Computed values

| Crystal | Case | Method | Nearest-neighbor distance from the molecule's O to surface W [Å] | Nearest-neighbor distance from the molecule's Mo to surface W [Å] | Height of the precursor Mo atom above the topmost heavy atom of the undisturbed layer [Å] | net charge of the adsorbed molecule by Bader charge analysis [e] |
|---|---|---|---|---|---|---|
| clean W(110) surface | MoOCl4 adsorbed on a full inhibitor layer of aniline (bound by aniline → C6H6N* + ½ H2; 2.0 per nm²), less one molecule per cell,, 1.48 nm² supercell | r2SCAN+rVV10 | 1.99 | 2.56 | -0.2 | -2.32 |